Calculated properties

compound; case; theory; remark; ΔG‡(80 °C, largest rise from reactants or any earlier minimum) [kJ/mol]; log10 of the reaction rate per bond in 1/s from the Eyring equation at 80 °C with 1 M etchant; ΔG‡(160 °C, largest rise from reactants or any earlier minimum) [kJ/mol]; log10 of the reaction rate per bond in 1/s from the Eyring equation at 160 °C with 1 M etchant
Si nitride Si-N bond cleavage by H2PO4⁻ (Si(NH2)(OH)2-NH2 cluster, aqueous phase); 3 further explicit waters, etchant at 1 mol/L, associative path; ωB97M-V/SMD//B3LYP-D4; "this method missed its lab check; the change with temperature is unreliable; ωB97M-V's Si-N barriers are far below those from measured etch rates"; 38.7; 7.1; 55.8; 6.2